Simulation summary

Pb7S3Se4 (Cm, monoclinic), phosphorus dopant on a sulfur site (site 2 of 3), 1 out of 9
functional: r2SCAN
calculated largest energy gap near the Fermi level: 0.521 eV
calculated HOMO-LUMO energy gap ΔEHL: 0.000 eV

Co2Cu6Ni3Pt5 (P1, triclinic)
functional: EAM (force field)
bulk modulus B0: 169 GPa

HKSn (P2_1/m, monoclinic)
functional: GW (G0W0 from r2SCAN)
calculated band gap: 1.24 eV

thortveitite-type yttrium pyrosilicate, manganese dopant on a silicon site, 1 out of 6
functional: r2SCAN
total spin magnetic moment of the cell: 3 Bohr magnetons
maximum site-projected spin moment: 2.380 Bohr magnetons

TaNbC2 (P-1), neutral C vacancy (site 3 of 5), 32-atom cell
functional: r2SCAN+D3(BJ)-ATM+SOC
N(E) within ~0.4 eV of EF: 0.347 states/eV per atom

Cr3AgO8 (P-1), Mo substituting for Cr (6-fold site), 1 in 9
functional: PBEsol
remark: doubtful: it relaxed to a cell whose proportions differ from the given one's by over 8%
total spin magnetic moment of the cell: 4.01 Bohr magnetons
maximum site-projected spin moment: 2.035 Bohr magnetons

Fe3LiO12Sr4 (Im-3m, cubic), neutral vacant oxygen site (next to 2 Fe), cell size N_atoms = 40
functional: LDA
remark: doubtful
total spin magnetic moment of the cell: 20.36 Bohr magnetons

FePd4 (I4/m, tetragonal)
functional: OFR2
calculated band gap: 0.00 eV

zinc metasilicate (Pnc2, orthorhombic), (010) face, film thickness 7.2 Å
functional: HSE06
calculated band gap: 4.57 eV

BeSn2Te4Zn (P-1, triclinic)
functional: PBEsol
cell parameter a: 4.093 Å
cell length b: 7.322 Å
unit-cell edge length c: 7.175 Å
calculated density: 6.717 g/cm3
average nearest-neighbor distance: 2.819 Å
average nearest-neighbor distance around Be (CN = 6): 2.726 Å

Al6CoGa2 (Immm, orthorhombic), (010) face, film thickness 11.9 Å
functional: r2SCAN
N(E) within ~0.2 eV of EF: 0.385 states/eV per atom

bismuth ferrite (R-3c, rhombohedral)
functional: MS-PBEl
formation enthalpy: -1.05 eV atom⁻¹

rutile germania, tin dopant on a germanium site, 1 out of 8
functional: HSE06
cell parameter a: 4.459 Å
unit-cell edge length c: 2.902 Å
average nearest-neighbor distance at the 6-coordinate dopant site: 2.009 Å
lattice volume change on a per-atom basis: 3.731 %

CoNi3Pd4 (P3m1, trigonal), (11-20) face, film thickness 3.9 Å
functional: HSE06
remark: doubtful: it includes the strain energy of another functional's geometry
surface energy: 1.38 J/m2

Se2Y3 (R-3c, rhombohedral), (10-11) face, film thickness 14.2 Å
functional: r2SCAN
surface energy: 0.84 J/m2

BPt3 (P6_322, hexagonal), carbon dopant on a boron site, 1 out of 6
functional: PBEsol
N(E) within ~0.4 eV of EF: 0.422 states/eV per atom

AlNi2O4 (I4_1/amd, tetragonal)
functional: r2SCAN
cell parameter a: 5.723 Å
unit-cell edge length c: 8.088 Å

BiFS (Pnma, orthorhombic), isolated sheet, 2-layer stack
functional: HSE06+D3(BJ)
calculated minimum vertical band gap: 2.932 eV

AuNbRh (I4mm, tetragonal), (110) face, film thickness 9.5 Å
functional: HSE06
electron work function: 4.89 eV

YAgSnTe3 (P21/m), (110) surface, 7.6 Å film
functional: LDA
E_vac − E_CBM: 4.29 eV

Na2Pb25Se27 (I4mm), middle pair
functional: PBEsol
remark: doubtful
pair binding energy (negative = bound): 0.498 eV

I2NbSe2 (C2/m, monoclinic), isolated sheet, 2-layer stack
functional: r2SCAN+D3(BJ)
calculated minimum vertical band gap: 1.335 eV

V3Ga2C (P4132), Al substituting for Ga, 1 in 8
functional: HSE06
remark: doubtful: it includes the strain energy of another functional's geometry
energy of substitution: -0.15 eV

IrMo3Ta4 (Pmmm, orthorhombic), neutral vacant tantalum site (next to 2 Ir and 6 Mo), vs. pure elements, 32 atoms/cell
functional: HSE06
remark: doubtful: it includes the strain energy of another functional's geometry
defect formation energy: 5.19 eV

Ba2MoS4 (I4/mmm, tetragonal)
functional: r2SCAN
mean atomic volume: 25.1 Å³ per atom

UB2C (R-3m), N substituting for C, 1 in 6
functional: BEEF-vdW
N(E) within ~0.4 eV of EF: 0.864 states/eV per atom
near-EF spin polarization: 38.10 %
total spin magnetic moment of the cell: 10.63 Bohr magnetons
maximum site-projected spin moment: 1.905 Bohr magnetons

Co3Zn (R-3m, rhombohedral), (11-20) face, film thickness 3.8 Å
functional: PBEsol
electron work function: 4.25 eV

SrNi4In2 (I4/mcm), (101) surface, 11.0 Å film
functional: HSE06
remark: doubtful: it includes the strain energy of another functional's geometry
surface energy: 1.07 J/m2

AlGdNi (P-62m, hexagonal)
functional: SevenNet-0 (machine-learned potential)
C44: 30.11 GPa
Poisson's ratio (Voigt–Reuss–Hill average): 0.389
polycrystalline longitudinal sound velocity: 4.086 km/s
polycrystalline shear wave velocity: 1.742 km/s
θD from the mean sound velocity: 221.4 K

GeO8SrV2 (C2/m, monoclinic)
functional: HSEsol
calculated band gap: 4.62 eV

6R-tantalum disulfide, arsenic dopant on a tantalum site (site 2 of 2), 1 out of 8
functional: SevenNet-l3i5 (machine-learned potential)
remark: doubtful: it includes the strain energy of another functional's geometry
energy of substitution: 4.34 eV

HfZrTiSnS8 (P2/m)
functional: LDA
N(E) within ~0.4 eV of EF: 0.139 states/eV per atom